Crystal & System & Theory & Remark & Result \\
\hline
aqueous cleavage of the Ge-H bond of GeH3-H by F⁻ with NH4⁺ & 3 additional explicit water molecules, 1 M preassociated etchant, direct pathway without adduct formation & LC-ωPBE-D3(BJ)/SMD//B3LYP-D4 & this method missed its lab check & Gibbs energy of the reactant complex relative to the separated reactants (25 °C) 28.2 kJ/mol; Gibbs energy of the transition state relative to the separated reactants (Ge-F forms, Ge-H breaks and H transfer, 25 °C) 155.0 kJ/mol; Gibbs energy of the product complex relative to the separated reactants (25 °C) 49.0 kJ/mol \\
Ga-O bond breaking by OH⁻(aq) in Ga$_2$O$_3$ modeled as a GaCl$_2$(H$_2$O)-OGa(OH)$_2$(H$_2$O) cluster & microsolvated by 3 additional H2O, c(etchant) = 1 mol/L, bond hydrolysis & LC-ωPBE-D3(BJ)/SMD//B3LYP-D4 & this method missed its lab check; includes the metal's uptake of water; the metal may hold too few waters; forms with a further bridge, which can be much lower, were left out & Gibbs energy of the reactant complex relative to the separated reactants (25 °C) -58.4 kJ/mol; Gibbs energy of the transition state relative to the separated reactants (Ga-O breaks, 25 °C) -26.3 kJ/mol; Gibbs energy of the product complex relative to the separated reactants (25 °C) -47.0 kJ/mol \\
aqueous oxidation of the Si-Si bond of SiH(OSiH3)(SiH3)-SiH3 (a cluster model of silicon's native oxide) by H2O2 with F⁻ & +3 explicit H2O, [preassociated etchant] = 1 M, stepwise oxidation & ωB97M-V/C-PCM//B3LYP-D4 & this method missed its lab check & Gibbs energy of the reactant complex relative to the separated reactants (25 °C) 27.1 kJ/mol; Gibbs energy of the first transition state relative to the separated reactants (Si-O forms and H transfer, 25 °C) 39.3 kJ/mol; Gibbs energy of the intermediate relative to the separated reactants (adduct, 25 °C) 39.0 kJ/mol; Gibbs energy of the second transition state relative to the separated reactants (Si-O forms, Si-Si breaks, O-O breaks and H transfer, 25 °C) 72.3 kJ/mol; Gibbs energy of the product complex relative to the separated reactants (25 °C) -515.5 kJ/mol \\
aqueous Zr(OH)F$_2$-OZr(OH)$_3$ + HF reaction (Zr–O cleavage, ZrO$_2$ cluster model) & explicit solvation by 3 further H2O, 1 mol dm⁻³ etchant, mechanism in which the metal first coordinates the new ligand & PBE0-D3(BJ)/SMD//B3LYP-D4 & this method missed its lab check; includes the metal's uptake of water; the metal may hold too few waters; forms with a further bridge, which can be much lower, were left out & Gibbs energy of the reactant complex relative to the separated reactants (25 °C) -65.6 kJ/mol; Gibbs energy of the first transition state relative to the separated reactants (Zr-F forms and H transfer, 25 °C) -45.1 kJ/mol; Gibbs energy of the first intermediate relative to the separated reactants (with the bond whole and a new group other than water on the metal, 25 °C) -110.4 kJ/mol; Gibbs energy of the second transition state relative to the separated reactants (H transfer, 25 °C) -65.1 kJ/mol; Gibbs energy of the second intermediate relative to the separated reactants (with the bond whole and a new group other than water on the metal, 25 °C) -111.2 kJ/mol; Gibbs energy of the third transition state relative to the separated reactants (Zr-O breaks, 25 °C) -63.2 kJ/mol \\
oxidation by CH3C(O)OOH(aq) of the Si-C bond of the Si(OSiH$_3$)(OH)$_2$-CH$_3$ cluster, a model of low-k organosilicate & stepwise oxidation mechanism, 3 additional explicit waters, etchant concentration 1 mol/L & LC-ωPBE-D3(BJ)/SMD//B3LYP-D4 & this method missed its lab check & Gibbs energy of the reactant complex relative to the separated reactants (25 °C) 18.7 kJ/mol; Gibbs energy of the first transition state relative to the separated reactants (Si-O forms and 4 H transfers, 25 °C) 105.8 kJ/mol; Gibbs energy of the intermediate relative to the separated reactants (adduct, 25 °C) 65.0 kJ/mol; Gibbs energy of the second transition state relative to the separated reactants (C-O forms, Si-C breaks, O-O breaks and 3 H transfers, 25 °C) 183.9 kJ/mol; Gibbs energy of the product complex relative to the separated reactants (25 °C) -319.8 kJ/mol \\
aqueous cleavage of the Si-C bond of Si(OH)2-CH2 in the ring Si(OH)2CH2(SiH2CH2) (a cluster model of SiC or SiCO) by HF & with 3 extra explicit water molecules and 1 M etchant, via an associative route & DLPNO-CCSD(T)/CBS//B3LYP-D4 plus ωB97M-V/SMD solvation & this method missed its lab check & Gibbs energy of the reactant complex relative to the separated reactants (25 °C) 25.9 kJ/mol; Gibbs energy of the first transition state relative to the separated reactants (Si-F forms and H transfer, 25 °C) 72.4 kJ/mol; Gibbs energy of the intermediate relative to the separated reactants (adduct, 25 °C) 67.3 kJ/mol; Gibbs energy of the second transition state relative to the separated reactants (Si-C breaks and 2 H transfers, 25 °C) 104.5 kJ/mol; Gibbs energy of the product complex relative to the separated reactants (25 °C) -172.3 kJ/mol \\
the aqueous oxidation of the Si-Si bond of Si(OH)3-SiH2F (a cluster model of silicon) by H2O2 & 3 further explicit waters, etchant at 1 mol/L, multistep oxidation & ωB97M-V/C-PCM//B3LYP-D4 & this method missed its lab check & Gibbs energy of the reactant complex relative to the separated reactants (25 °C) 9.3 kJ/mol; Gibbs energy of the intermediate relative to the separated reactants (with the bond whole, 25 °C) 45.8 kJ/mol; Gibbs energy of the second transition state relative to the separated reactants (2 Si-O bonds form, Si-Si breaks, O-O breaks and H transfer, 25 °C) 66.4 kJ/mol; Gibbs energy of the product complex relative to the separated reactants (25 °C) -573.0 kJ/mol \\
Ti(OH)$_3$–OTi(OH)$_3$ + H2O (aqueous Ti–O cleavage, TiO$_2$ cluster model) & hydrolysis pathway, in pure water, 4 extra water molecules treated explicitly & PBE0-D3(BJ)/SMD//B3LYP-D4 & this method missed its lab check; includes the metal's uptake of water; the metal may hold too few waters; forms with a further bridge, which can be much lower, were left out & Gibbs energy of the reactant complex relative to the separated reactants (25 °C) 16.4 kJ/mol; Gibbs energy of the transition state relative to the separated reactants (Ti-O breaks, 25 °C) 56.7 kJ/mol; Gibbs energy of the product complex relative to the separated reactants (25 °C) 46.3 kJ/mol \\